isolated slab with 8 metal-atom layers built from bulk ferroelectric Pca21 HfO₂ in the (110) orientation, polarization along c, fluorine substituted for oxygen 2:1 on both surfaces, 2 O replaced per surface per 36 Å² cell / one-shot HSE06 on r2SCAN+rVV10 orbitals and geometries (remark: this method missed its lab check; the k-mesh can miss a band edge) / ionization energy from the bulk VBM averaged over both surfaces 10.48 eV
substrate-free Hf₀.₅Zr₀.₅O₂ film 4 cation layers thick, cut parallel to the (011) plane of the monoclinic P21/c crystal, alternating Hf and Zr planes, bare surfaces / one-shot HSE06 on r2SCAN+rVV10 orbitals and geometries (remark: this method missed its lab check; the k-mesh can miss a band edge) / ionization energy from the bulk VBM averaged over both surfaces 7.08 eV
isolated slab with 8 metal-atom layers built from bulk ferroelectric Pca21 ZrO₂ in the (101) orientation, polar axis [001], NH occupying surface O sites at a coverage of 1 per 37 Å² on each face / r2SCAN+rVV10 (remark: not checked against measurements; it may have no barrier to the lower form; sensitive to the arrangement of H; only metastable; the k-mesh can miss a band edge) / IP of the P+ surface 3.60 eV / ionisation energy I of the surface with negative bound charge 5.87 eV / χ (P⁺ surface) 1.81 eV / electron affinity (negative polarization face) 4.09 eV / computed energy gap (counting any surface states) 1.8 eV